DFT results

When La2BiO2 (I4/mmm) (r2SCAN structure) is calculated with HSE06 + Boltzmann transport with a constant mean free path (remark: the same calculation in r2SCAN missed its lab check; so anisotropic that a polycrystal's value can lie far from the mean; numerically unsure, as it hardly conducts in one direction), the ordinary weak-field Hall coefficient at 295 K (negative if electron-like) (field along a) is 4.81 ×10⁻¹⁰ m³/C, the ordinary weak-field Hall coefficient at 295 K (negative if electron-like) (field along c) is -0.004 ×10⁻¹⁰ m³/C and the ordinary weak-field Hall coefficient at 295 K (negative if electron-like) (averaged over directions) is 3.20 ×10⁻¹⁰ m³/C.

We ran HSE06 on r2SCAN+rVV10 geometries on a free-standing (110) slab of polar orthorhombic (Pca21) HfO2 with 8 cation layers (polar axis ∥ c, surface O-to-F exchange (2 F per O) at a coverage of 1 exchanged O per 36 Å² on each face) (remark: not checked against measurements; the k-mesh can miss a band edge) and found that its electron affinity (from the bulk band edge, mean of both faces) is 3.02 eV.

We ran DFT (r2SCAN) on Al at the coincidence interface of Rh(111) with Si-terminated 3C-SiC(111) (one solute atom per 0.75 nm², matched at 4:3 surface cells, rotated by 30°, SiC strained by 0.7% and 0.7%) (remark: this method missed its lab check; an idealized interface, with no sites tried inside the SiC; the conductor would break within itself first; includes a transfer of charge that parted faces wouldn't have) and found that its Rice-Wang change in the work of separation per solute atom (negative if embrittling) (solute on the SiC fracture surface) is 0.83 eV and its change in the work of separation per area (solute on the SiC fracture surface) is 0.18 J/m².

We ran r2SCAN ΔSCF on r2SCAN+rVV10 geometries on an O atom (in C8H10O2Ru; bonded to C, and to 3 Ta of the surface; one of 2 alike) of the adsorbed product of the step Ru(dmbd)(CO)3 → Ru(dmbd)(CO)2* + CO* (dmbd = 2,3-dimethylbutadiene) on pristine tantalum (110) substrate (adsorbate coverage of 0.81 per nm²) (remark: its lab check passed, but had no case like this; the product may have lower forms) and found that its core-level O 1s binding energy (from the Fermi level, calibrated to one measured line) is 532.14 eV.

We ran DFT (r2SCAN) on Al at the Σ13 (431) symmetric tilt grain boundary about [-111] in bcc Mo (most energetically favourable site, 1 impurity atom per 1.01 nm²) and found that its shortest Al-Mo distance from the solute is 2.53 Å, its Bader charge of the Al solute is 1.02 e and its Voronoi volume of the Al solute is 15.5 Å³.

When the H-doped (11-21)[1-100] symmetric tilt GB in hcp Ru (energetically preferred interstitial position, 0.84 nm² of boundary area per solute atom) is calculated with DFT (r2SCAN) (remark: this method missed its lab check), the segregation energy from an interstitial site in bulk Ru (negative if bound) is 0.01 eV.

We ran DFT (r2SCAN) on wurtzite ZnO containing 16.7 at.% magnesium relative to total cations ((0001) monodomain film, in-plane biaxial strain 0%, a single quasi-random Zn40Mg8O48 configuration) (remark: not checked against measurements) and found that its elastic constant C11 is 208 GPa, its elastic constant C12 is 124 GPa, its elastic constant C13 is 109 GPa, its elastic constant C33 is 210 GPa and its elastic constant C44 is 41 GPa.

We ran scalar-relativistic CCSD(T) on an isolated Sn⁰–I⁰ atom pair (ΔE = E_pair − ΣE_atom, lowest electronic state identified) (remark: not checked against measurements; less sure, as one determinant describes the pair poorly) and found that its interaction energy (0.8 Å apart) is 767.5 eV.

We ran PBE0-D3(BJ)/SMD//B3LYP-D4 on the reaction of HF2⁻ with Ge(OSiH3)(SiH3)2-SiH3 in water, breaking the Ge–Si bond (cluster model of native-oxide-covered SiGe) (associative attack at 1 molar etchant, with 3 more water molecules included explicitly) (remark: this method missed its lab check) and found that its Gibbs energy of the reactant complex relative to the separated reactants (25 °C) is 31.6 kJ/mol, its Gibbs energy of the first transition state relative to the separated reactants (Ge-F forms and 2 H transfers, 25 °C) is 44.1 kJ/mol, its Gibbs energy of the intermediate relative to the separated reactants (adduct, 25 °C) is 44.2 kJ/mol, its Gibbs energy of the second transition state relative to the separated reactants (Ge-F forms, Ge-Si breaks and 2 H transfers, 25 °C) is 154.8 kJ/mol and its Gibbs energy of the product complex relative to the separated reactants (25 °C) is 19.6 kJ/mol.

When a free-standing (111) film of 5 cation layers cut from cubic (Fm-3m) ZrO2 (with 4 H2O taken up on each face per 45 Å² cell) is calculated with r2SCAN+rVV10 (remark: not checked against measurements; the film left that phase as it relaxed, and what it became depends on the search), the mean bond length of O bound to 3 cations (at the surface) is 2.07 Å, the mean Bader charge of O bound to 3 cations (at the surface) is -1.29 e, the mean bond length of O bound to 4 cations (at the surface) is 2.25 Å, the mean Bader charge of O bound to 4 cations (at the surface) is -1.33 e, the mean bond length of OH bound to 1 cation (at the surface) is 2.12 Å and the mean Bader charge of OH bound to 1 cation (at the surface) is -0.70 e.

When Hf3Si2 (P4/mbm) (DFT-r2SCAN optimised crystal structure) is calculated with PBEsol + Boltzmann transport with a constant relaxation time (remark: the same calculation in r2SCAN missed its lab check on Hall coefficients for a constant mean free path; a component's sign depends on the scattering that is assumed), the ordinary weak-field Hall coefficient at 295 K (negative if electron-like) (field along a) is 0.177 ×10⁻¹⁰ m³/C, the ordinary weak-field Hall coefficient at 295 K (negative if electron-like) (field along c) is 1.73 ×10⁻¹⁰ m³/C and the ordinary weak-field Hall coefficient at 295 K (negative if electron-like) (averaged over directions) is 0.694 ×10⁻¹⁰ m³/C.

When splitting of CH3N(CH)CH2* into CH3NCH* + CH2* on the mixed aluminum/iridium-terminated IrAl(110) surface is calculated with rev-vdW-DF2 (remark: this method missed its lab check), the activation barrier from the adsorbed reactant is 1.13 eV.

When the reaction SiCl2N(C(CH3)(NCH(CH3)2))(CH(CH3)2)* → iPr-amd* + SiCl2* on Co/Si-terminated CoSi2(110) (iPr-amd: N,N'-diisopropylacetamidinate) is calculated with harmonic transition-state theory on RPBE//rev-vdW-DF2, the log10 of the forward rate constant in s⁻¹ (200 °C) is 10.7, the log10 of the forward rate constant in s⁻¹ (300 °C) is 11.2, the log10 of the forward rate constant in s⁻¹ (400 °C) is 11.5 and the log10 of the backward rate constant in s⁻¹ (300 °C, per site at unit coverages) is 2.7.

When the reaction O-H* + RuCp2 → O-Ru(C5H5)* + CpH (RuCp2 = bis(cyclopentadienyl)ruthenium) on methyl-functionalized amorphous SiO2 (model of SiOCH) with 2.8 Si-CH3/nm² and 1.4 OH/nm² (1.45 nm² slab cell, gas phase at 10 Pa) is calculated with transition-state theory on optB88-vdW//r2SCAN+rVV10 (remark: r2SCAN+rVV10 missed its lab check on sticking probabilities; a lower path may exist; one patch of a glass that a learned potential made; the slab may have a lower form), the Arrhenius activation energy of the reaction from the adsorbed state (250 °C) is 1.80 eV, the log10 of the rate constant of the reaction from the adsorbed state in s⁻¹ (250 °C) is -5.1, the log10 of the reverse rate constant in s⁻¹ (250 °C) is 6.4 and the log10 of the reaction probability per collision (250 °C) is -15.3.

When the gas-phase reaction MoOBr2 → MoOBr + Br is calculated with ωB97M(2)//PBE0-D3(BJ) (remark: not checked against measurements), the reaction enthalpy at 298 K is 372.1 kJ/mol.

When Be on Ga's site at the intrinsic stacking fault on (111) in GaP (F-43m) (charge -1) is calculated with PBEsol on rescaled r2SCAN geometries (VASP) (remark: not checked against measurements; uncertain by about 0.005 eV from the potential step across the fault), the segregation energy (on the site nearest the fault plane, negative if bound, from the side of the polar fault on which the guest's energy is lower) is 0.041 eV and the segregation energy (on the lowest site near the fault, negative if bound, from the side of the polar fault on which the guest's energy is lower) is 0.005 eV.

We ran HISS on Cl on O's site in amorphous In-Ga oxide (In:Ga = 1:1) (remark: a learned potential made the glass; not checked against measurements; the sites that gave a value needn't be typical) and found that its standard deviation over sites of the reaction energy of filling the O vacancy (from ½Cl2, charge 0 when empty and +1 when filled, Fermi level at the conduction band minimum) is 0.64 eV.

We ran optB88-vdW//rev-vdW-DF2 on CH3CH(C)CH3* → CH3C(C)CH3* + H* on Al/Ni-terminated NiAl(110) (remark: not checked against measurements) and found that its reaction energy (each species adsorbed separately) is 0.21 eV.

When the removal of one surface atom as GeBr4(g) on initially bare Ge(100), with buckled dimers (p(2×2)), after adsorbing 7.8 Br per nm² (1.28 nm² cell) is calculated with HSE06//r2SCAN+rVV10 (remark: not checked against measurements; a rebuilt layer, which a real surface needn't reach; an upper bound), the removal energy (at the easiest site found, with any ligands taken from the surface) is 1.88 eV.

When Co(cyclo[CCHCHCHCH])(CO)2 adsorbed on Al/Co-terminated CoAl(110) is calculated with rev-vdW-DF2, the net Bader charge on the adsorbate is -1.45 e, the work function change on adsorption (one adsorbate per 1.6 nm²) is -0.15 eV and the highest harmonic wavenumber of the adsorbate is 3147 cm-1.

We ran DFT (r2SCAN) on In-doped Σ3 (112)[1-10] symmetric tilt grain boundary of fcc Cu (areal solute density 1/0.63 nm⁻²) (remark: not checked against measurements) and found that its free-surface segregation energy from a substitutional site in bulk Cu (negative if bound) (solute at its most stable site on either fracture surface) is -1.29 eV.

We ran scalar-relativistic MP2 on an isolated pair of neutral Sn and Ta atoms (lowest electronic state found, head-on collision, by centre-of-mass energy) (remark: not checked against measurements; lacks spin-orbit coupling, which matters here) and found that its distance of closest approach (at 1 eV) is 2.016 Å, its distance of closest approach (at 3 eV) is 1.928 Å and its distance of closest approach (at 100 eV) is 1.237 Å.

When the reaction Ga(CH3)3(g) → Ga(CH3)2* + CH3* (dissociative adsorption; Ga(CH3)2 goes to the N atom and CH3 to the Ga atom) at two bonded surface atoms (bare Ga and bare N) on bare GaN(10-10) with an in-plane strain of +3.0% (surface supercell of 1.40 nm²) is calculated with r2SCAN+rVV10 (remark: not checked against measurements), the adsorption energy before reaction (negative if bound) is -1.58 eV and the reaction energy (from the separated reactants to the product) is -2.47 eV.

When an In atom (bonded to 6 O at 2.11 to 2.35 Å) in a-InGaZnO (In:Ga:Zn = 2:1:2) (pristine, quenched model 4) is calculated with DFT (r2SCAN) (remark: such values missed their lab check, which had only other elements; a learned potential made the glass; the sign means little, as η is near 1), the quadrupole coupling C_Q of ¹¹⁵In is 75 MHz and the field-gradient asymmetry η is 0.91.

We ran DFT (PBEsol) on interstitial Rh in RhSi (Pnma) (remark: the same calculation in r2SCAN missed its lab check on diffusion in compounds; a lower path may exist) and found that its migration barrier (along a) is 2.03 eV, its activation energy of diffusion, formation plus migration (along a, stoichiometric crystal at 300 °C) is 5.13 eV, its migration barrier (along c) is 2.03 eV and its activation energy of diffusion, formation plus migration (along c, stoichiometric crystal at 300 °C) is 5.13 eV.

We ran ωB97M-V/SMD//B3LYP-D4 on Si nitride Si-N bond cleavage by NH2O⁻ (Si(NH2)3-NH2 cluster, aqueous phase) (associative attack at 1 molar etchant, with 3 more water molecules included explicitly) (remark: this method missed its lab check) and found that its Gibbs energy of the reactant complex relative to the separated reactants (25 °C) is 22.0 kJ/mol, its Gibbs energy of the first transition state relative to the separated reactants (Si-O forms, 25 °C) is 51.8 kJ/mol, its Gibbs energy of the first intermediate relative to the separated reactants (adduct, 25 °C) is 39.4 kJ/mol, its Gibbs energy of the second transition state relative to the separated reactants (H transfer, 25 °C) is 39.5 kJ/mol, its Gibbs energy of the second intermediate relative to the separated reactants (adduct, 25 °C) is 17.4 kJ/mol and its Gibbs energy of the third transition state relative to the separated reactants (Si-N breaks, 25 °C) is 27.4 kJ/mol.

When the gas-phase abstraction reaction of WO2Cl2 with SiH3 to give WO2Cl and SiH3Cl is calculated with r2SCAN-D4//ωB97X-D3(BJ) (remark: the same calculation in ωB97M-V missed its lab check on transition metals' reaction enthalpies; strong spin-orbit coupling is left out), the reaction enthalpy at 298 K is 10.3 kJ/mol.

We ran transition-state theory on r2SCAN+rVV10 on the reaction O-H* + Ru(EtCp)2 → O-Ru(EtCp)* + EtCpH (Ru(EtCp)2 = bis(ethylcyclopentadienyl)ruthenium) on amorphous InGaZnO4 with 6.9 OH per nm² (1.16 nm² cell, gas at 10 Pa) (remark: this method missed its lab check on sticking probabilities; crowded by its periodic images; one patch of a glass that a learned potential made; the slab has a lower form) and found that its log10 of the net rate per site in s⁻¹, ignoring competing reactions (150 °C) is -15.2, its log10 of the net rate per site in s⁻¹, ignoring competing reactions (250 °C) is -11.2, its log10 of the net rate per site in s⁻¹, ignoring competing reactions (350 °C) is -8.7 and its log10 of the net rate per site in s⁻¹, ignoring competing reactions (450 °C) is -7.0.

When the reaction ScCp2* → Sc(Cp)* + (Cp)* on Al/Sc-terminated Al3Sc(111) is calculated with rev-vdW-DF2 (remark: this method puts whole depositions too far uphill), the reaction energy (each species adsorbed separately) is -0.07 eV.

When the reaction PH2* → PH* + H* (decomposition of an adsorbed fragment; the group's H moves to a surface Si atom that is two bonds from its site, and its P atom bonds to a surface Si atom that is two bonds from its site) at the two atoms of one dimer (Si-PH2 and Si-H) on Si(001)-(2×1), bare except at the reaction site (surface supercell of 2.36 nm²) is calculated with transition-state theory on r2SCAN+rVV10 (remark: this method missed its lab check on barriers; a bare dimer is flat rather than buckled in some state; a spin crossing wasn't calculated), the log10 of the rate constant of crossing the barrier in s⁻¹ (400 °C) is 6.3, the log10 of the rate constant of crossing the barrier in s⁻¹ (600 °C) is 7.8, the log10 of the rate constant of crossing the barrier in s⁻¹ (800 °C) is 8.7 and the log10 of the rate constant of crossing the barrier in s⁻¹ (1000 °C) is 9.4.

When the gas-phase ligand-exchange reaction NiCl2 + Si2H6 → NiHCl + SiH3SiH2Cl is calculated with ωB97M-V//ωB97X-D3(BJ), the Eckart tunneling factor at the highest transition state (100 °C) is 1, the Eckart tunneling factor at the highest transition state (200 °C) is 1, the Eckart tunneling factor at the highest transition state (300 °C) is 1 and the Eckart tunneling factor at the highest transition state (400 °C) is 1.

When a substitutional B impurity at the As site (B(As)) in zinc-blende AlAs (net charge -2 per defect, number density 1 x 10^20/cm^3, scattering by free charge carriers excluded) is calculated with PBEsol (partly with r2SCAN force constants) + T-matrix and Boltzmann transport (remark: the same calculation in r2SCAN missed its lab check on dopants that give free carriers), the mean phonon-defect scattering rate from the mass change alone (0.5 THz) is 0.014 ns⁻¹, the mean phonon-defect scattering rate from the mass change alone (1 THz) is 0.23 ns⁻¹, the mean phonon-defect scattering rate from the mass change alone (1.5 THz) is 1.2 ns⁻¹, the mean phonon-defect scattering rate from the mass change alone (2 THz) is 4.7 ns⁻¹, the mean phonon-defect scattering rate from the mass change alone (3 THz) is 38 ns⁻¹ and the mean phonon-defect scattering rate from the mass change alone (4 THz) is 85 ns⁻¹.